DFT results

Ru(0001)-(2×2) with 0.25 ML of O in hcp sites, C atom (in C13H17HfO; bonded to H, 2 C and Hf; one of 8 alike) of reacted Hf(MeCp)2Me(OMe) (split into C13H17HfO (on O) and CH3 (on Ru)), coverage 0.57 per nm² by r²SCAN ΔSCF on r²SCAN+rVV10 geometries (remark: not checked against measurements; other products may be lower; a charge-transfer final state, so the main line may lie higher) → core-level C 1s binding-energy shift (relative to C bonded to H, 2 C and Hf in gaseous Hf(MeCp)2Me(OMe), a mean over 8 such atoms, after adding the adsorbate-free surface's work function) 0.01 eV, final-state (screening) part of the C 1s shift (relative to C bonded to H, 2 C and Hf in gaseous Hf(MeCp)2Me(OMe), a mean over 8 such atoms, after adding the adsorbate-free surface's work function) -1.45 eV
monoclinic HfO2, complex formed by substitutional La on the Hf site and substitutional C on the O site, on the O site with 4 Hf neighbours at a mean 2.20 Å, net spin 0 μB at charge -1 and 1 μB at charge -2, in a metastable form at charge -1 by HISS (remark: a lower electronic state was found; such values missed their lab check) → relaxation energy (charge -1, from the geometry of charge -2) 0.92 eV, Huang Rhys factor (charge -1, from the geometry of charge -2) 26, effective phonon energy (charge -1, along the -1/-2 configuration coordinate) 28 meV, relaxation energy (charge -2, from the geometry of charge -1) 0.92 eV, Huang Rhys factor (charge -2, from the geometry of charge -1) 26, effective phonon energy (charge -2, along the -1/-2 configuration coordinate) 28 meV
atomic Cl on Al-precovered (12.8 nm⁻²) Al/Ni-terminated NiAl(110), 0.94 nm² cell by rev-vdW-DF2 (remark: this method missed its lab check on clean surfaces; the surface itself rearranges) → adsorption energy (negative if bound) -3.85 eV, change in adsorption energy from the clean surface (positive if weaker) -0.53 eV
rutile-structured TiO2 with 1 neodymium substituted for titanium and 1 interstitially incorporated hydrogen per 16 formula units, lowest arrangement found, stress-free, space group P1, the ideal rutile cell's axes a ≤ b by DFT-PBEsol (remark: the same calculation in PBEsol on the r2SCAN+rVV10 structure missed its lab check; the rutile cell is partly reconstructed; the rutile cell can't hold a distortion that may lower it) → optical permittivity along a 6.78, optical permittivity along b 6.74, optical permittivity along c 7.86
C on O's site with added H near the interface of amorphous SiO2 on amorphous InGaZnO4, 2.5 Å into the amorphous InGaZnO4 from interface 2 by DFT-HSE06 (remark: one site in one model; a metastable level; includes a wider rearrangement of the stack; its depth differs with its charge; this method missed its lab check) → transition level above valence band of amorphous InGaZnO4 (0/-1) 1.50 eV
Si, complex formed by an O interstitial and a substitutional Te impurity, charge +1, spin 1/2, about Cs symmetry, nucleus: Si with 4 Si at 2.35 to 2.36 Å, 5.75 Å from the atom with the most spin, mean of 2 alike, the higher in isotropic coupling's size of 2 such by DD-PBE0 on HSE06 geometries (remark: probably depends on the cell's size) → net spin on the atom (in its Voronoi cell) 0.006 electrons
hydroxylated w-ZnO(10-10) (3.0 terminal OH, 3.0 bridging OH and 3.0 H2O per nm²), reaction O-H* + ZnEt2 → O-ZnEt* + C2H6 (first ligand exchange), 1.34 nm² cell by RPBE//r²SCAN+rVV10 (remark: not checked against measurements) → adsorption energy before reaction (negative if bound) 0.57 eV, reaction energy (from the separated reactants to the separated products) -0.84 eV, reaction energy (from the separated reactants to the separated products, at the best site found) -1.03 eV, reaction energy (from the separated reactants to the adsorbed products, before desorption) -0.54 eV, desorption energy of the gaseous product -0.29 eV
amorphous oxide of In and Ga in the atomic ratio 1:5, O atom (bonded to 3 Ga at 1.83 to 2.04 Å) (the higher in coupling of 2 such), defect-free, quenched sample 3 by DFT-r2SCAN (remark: such values missed their lab check; a learned potential made the glass) → quadrupole coupling C_Q of ¹⁷O 6.02 MHz, field-gradient asymmetry η 0.36
H/Ge(100)-(2×1) (1 ML, one H per dimer atom), Zn atom (in C2H5Zn; bonded to C, and to Ge of the surface) of the adsorbed product of the step Ge-H* + ZnEt2 → Ge-ZnEt* + C2H6, coverage 0.78 per nm² by r²SCAN+rVV10 (remark: the product may have lower forms) → bond length Zn-C 1.94 Å, bond length Zn-Ge (to the surface) 2.36 Å, height above the adsorbate-free surface's top heavy atom 2.1 Å
4H-SiC(000-1), with one H on each top C atom, after replacing 3.1 H per nm² by Br, 0.98 nm² cell by r²SCAN+rVV10 (remark: on the hexagonally stacked one of this polytype's two terraces) → number of broken back bonds in the cell 0
α-cristobalite SiO2(101) with 4.9 single silanols per nm², reaction O-SiH2Me* + O → O-SiH2(CH2)* + OH (hydrogen abstraction by a radical; following O-H* + SiH3Me → O-SiH2Me* + H2; the grafted Si is bonded to one O of the surface), 1.63 nm² cell by RPBE//r²SCAN+rVV10 (remark: not checked against measurements) → reaction energy (from the separated reactants to the separated products) -0.13 eV
2H-MoS2, complex formed by the S vacancy and substitutional C on the S site, 2H polytype, at the measured lattice, charge 0, C3v symmetry, local vibrational mode: the 2nd highest of 2 by DFT-r2SCAN → isotope shift of the harmonic wavenumber (¹³C in place of ¹²C at the defect's C) -14.6 cm-1
cubic HfN (Fm-3m, No. 225), free-standing 2.25 nm thick (100) film, 10 atomic layers by PBEsol on rescaled r²SCAN geometries (remark: this method missed its lab check on elements' work functions) → work function 2.34 eV
orthorhombic Hf0.5Zr0.5O2(100)/amorphous SiO2 stack, O vacancy with added N (charge +5; 1.4 Å into the amorphous SiO2 from the interface; nearest its centre are N at 0.0 Å, O at 1.2 Å and O at 1.3 Å) in a stack by PBEsol on HSE06 geometries (remark: atoms' shifts narrowly missed their lab check; one small model of the interface; the alloy is an ordered stand-in; includes a wider rearrangement of the stack; atoms move off their sites) → initial-state Hf 4f binding-energy shift caused by the defect (one atom 3.1 Å from the defect's centre) 1.03 eV, initial-state O 1s binding-energy shift caused by the defect (one atom 3.2 Å from the defect's centre, the lower in value of 2 sorts there) 1.17 eV, initial-state O 1s binding-energy shift caused by the defect (one atom 3.2 Å from the defect's centre, the higher in value of 2 sorts there) 1.84 eV, initial-state Si 2p binding-energy shift caused by the defect (one atom 3.3 Å from the defect's centre) 2.04 eV, initial-state O 1s binding-energy shift caused by the defect (one atom 3.3 Å from the defect's centre) 1.53 eV, initial-state O 1s binding-energy shift caused by the defect (one atom 3.4 Å from the defect's centre, the lower in value of 2 sorts there) 0.91 eV
alpha-Al2O3 (R-3c), Ge on Al's site next to interstitial O, charge 0, spin 1/2, about C1 symmetry, nucleus: O with 3 Al at 1.83 to 2.03 Å and 1 Ge at 1.88 Å, 3.89 Å from the atom with the most spin by PBEsol on HSE06 geometries (remark: this charge is never the stable one; the sign means little, as η is near 1) → quadrupole coupling eQVzz/h of ¹⁷O -3.42 MHz
a 6-atom In cluster on monolayer MoTe2, lowest form found, unreacted with the surface by r²SCAN+rVV10 (remark: this method missed its lab check) → binding energy per atom against isolated adatoms (positive if bound) 0.56 eV, energy to detach one atom as an isolated adatom 0.89 eV, binding energy per atom against free atoms (positive if bound) 1.87 eV, energy to split into adsorbed clusters of 4 and 2 atoms 1.25 eV, energy to split into adsorbed clusters of 3 and 3 atoms 1.85 eV